DFT results

- MoS2, two-dimensional crystal: DFT-PBE WF 5.72 eV